{"compound": "Ca3LaInSnGe4", "space_group": "Pm", "method": "r²SCAN", "mean distance from La to its 15 nearest neighbours [Å]": 3.504, "mean distance from Ca to its 15 nearest neighbours [Å]": 3.483}